Compound  System  Functional  Remark  Shift of the vacuum level from the unmodified surface (against the potential deep in the slab) [eV]
22.4 H/nm² adsorbed on the initially bare 4H-SiC (11-20) surface  surface area of 1.07 nm² per cell  HSE06//r2SCAN+rVV10  a rebuilt layer, which a real surface needn't reach; r2SCAN+rVV10 missed its lab check on level shifts  -0.74
O/H-Ge(110) (one H atop every surface Ge, 26.5 O per nm²)  surface area of 1.36 nm² per cell  RPBE//r2SCAN+rVV10  a rebuilt layer, which a real surface needn't reach; r2SCAN+rVV10 missed its lab check on level shifts  1.40
Si0.5Ge0.5(100) with the buckled-dimer p(2×2) reconstruction, originally bare, with an adsorbed Br density of 9.8 atoms nm⁻²  surface area of 1.23 nm² per cell  HSE06//r2SCAN+rVV10  a rebuilt layer, which a real surface needn't reach; one random arrangement of the alloy; r2SCAN+rVV10 missed its lab check on level shifts  0.47
hydroxylated MgO(111) surface (13.1 bridging OH per nm²) after substitution of 9.8 OH per nm² with Br  surface area of 0.92 nm² per cell  HSE06//r2SCAN+rVV10  a rebuilt layer, which a real surface needn't reach  4.39
initially bare bixbyite Y2O3(111), after replacing 1.5 O per nm² by S  1.94 nm² cell  r2SCAN+rVV10  -  0.99
hexagonal La2O3 (0001), bare before modification, with 0.8 O/nm² substituted by 2 F each  surface area of 1.20 nm² per cell  r2SCAN+rVV10  -  0.03
reconstructed α-cristobalite SiO2(101) bearing NH2, after adsorption of 4.9 HF/nm²  surface area of 1.63 nm² per cell  rev-vdW-DF2//r2SCAN+rVV10  the surface is metastable, as it has a lower form  -0.04
diamond(100)-(2×1), with one H on each dimer atom, after adsorbing 15.8 O per nm²  surface area of 1.01 nm² per cell  RPBE//r2SCAN+rVV10  r2SCAN+rVV10 missed its lab check on level shifts  2.07